First-principles data

crystal & space group & system & method & V/N [A^3/atom] \\
\hline
TaAlLi4O6 & Amm2 & - & GGA-PBEsol & 11 \\
SrLi4 & P6_3/mmc & -2.4% strain applied along the [0001] axis & GGA-PBE & 27 \\